Simulation summary

Crystal; Space group; System; Method; Result
RbO4Br; Pnma; H_i^{0}, supercell of 48 atoms; MS0; "calculated largest energy gap near the Fermi level 1.944 eV; calculated gap between the highest occupied and lowest unoccupied levels 1.944 eV"
pyrochlore Hg2Sb2O7; -; -; r²SCAN+D3(BJ)-ATM; "calculated largest energy gap near the Fermi level 0.560 eV; calculated gap between the highest occupied and lowest unoccupied levels 0.560 eV"
ordered Mg0.5Cd0.5S; P3m1; -; DD-r²SCANH; "calculated largest energy gap near the Fermi level 3.726 eV; calculated gap between the highest occupied and lowest unoccupied levels 3.726 eV"
NaYP2O7; P21; Zn substituting for Na, 1 in 4; DD-r²SCANH; "calculated largest energy gap near the Fermi level 4.194 eV; calculated gap between the highest occupied and lowest unoccupied levels 3.921 eV; net spin magnetisation per cell 1 Bohr magnetons; max. atomic spin moment ms 0.314 Bohr magnetons"
Si8C7Ge; Amm2; Ge_Si^{0} (site 1 of 4), supercell of 32 atoms; HSE06; "calculated largest energy gap near the Fermi level 0.706 eV; calculated gap between the highest occupied and lowest unoccupied levels 0.706 eV"
In2AlPAs2; P1; Zn_Al (next to 4 As), substituted fraction x = 1/4; r2SCAN; "calculated largest energy gap near the Fermi level 0.960 eV; calculated gap between the highest occupied and lowest unoccupied levels 0.000 eV"
CaOCl; -; Vac_O^{0} in a sheet, supercell of 24 atoms; LDA; "calculated largest energy gap near the Fermi level 3.129 eV; calculated gap between the highest occupied and lowest unoccupied levels 3.129 eV"
In2Al4As3Sb3; P3m1; Te_Sb (site 3 of 3), substituted fraction x = 1/12; HSE06; "calculated largest energy gap near the Fermi level 0.975 eV; calculated gap between the highest occupied and lowest unoccupied levels 0.000 eV"